| crystal | case | theory | remark | proportion of sites with equilibrium charge state +1 [%] | proportion of sites with equilibrium charge state -1 [%] |
|---|---|---|---|---|---|
| H interstitial in amorphous In-W-Zn-O (In:W:Zn = 3:1:2) | 18 potential electron traps sampled, Fermi level at the conduction band bottom | r2SCAN | a learned potential made the glass; not checked against measurements; single trapped electrons weren't searched, and may be lower in hybrids | 83 | 17 |